Simulation summary

With PBE, we obtain for GaTaCGe (P3m1) a V/N of 17.5 Å^3/atom.
With AM05, we obtain for rhombohedral ordered Ge2.5Si0.5C (R3m) (-1% (0001) biaxial strain) a V/N of 16.7 Å^3/atom.
With MACE-MPA-0 (machine-learned potential), we obtain for ZrCo6Si6 (P6/mmm) a V/N of 12.1 Å^3/atom.
With SevenNet-l3i5 (machine-learned potential), we obtain for orthorhombic HfGe2TiO8 (Pmm2) (remark: doubtful: it relaxed to a cell whose proportions differ from the given one's by over 8%) a V/N of 12.6 Å^3/atom.
Calculations on monoclinic KH2PO3Te (Cm) (+2.4% uniaxial strain parallel to [010]) with r2SCAN (remark: doubtful) yield a hole conductivity effective mass (directional harmonic mean) of 1.579 m₀.
Calculations on hexagonal BiAg2 (P6/mmm) with PBE yield an enthalpy of formation of 0.14 eV atom⁻¹.
With SevenNet-l3i5+D3(BJ) (machine-learned potential), we obtain for trigonal MgB2I8 (P-3m1) a V/N of 38.7 Å^3/atom.
As measured, Ag2O (Pn-3m) has a band gap of 1.4 eV. With PBE, we obtain for cubic Ag2O (Pn-3m) (remark: doubtful: the gap is so narrow that the bands may be crossed or inverted) a calculated smallest valence-to-conduction band gap at the same k-point of 0.053 eV.
Calculations on SnGeSi (Cm) (+2.4% biaxial strain in the (100) plane, other dimensions held) with GFN1-xTB (tight binding) yield an elastic strain energy of 12.54 meV atom⁻¹ and an average in-plane stress (tensile positive) of 3.115 GPa.
With PET-OMat-S (machine-learned potential), we obtain for tetragonal Cu2SrO2 (I41/amd) (+3% (001) biaxial strain) a V/N of 15.6 Å^3/atom.
With PET-OMat-S (machine-learned potential), we obtain for trigonal yttrium oxyfluoride a lowest zone-centre optic mode frequency (negative when imaginary) of 131.7 cm⁻¹.
With SCAN, we obtain for tetragonal PZT 50/50 (Pb2ZrTiO6) (I4mm) (under biaxial strain of +2% in the (001) plane, other dimensions fixed) (remark: doubtful) a conduction-band effective mass of 0.98 m₀.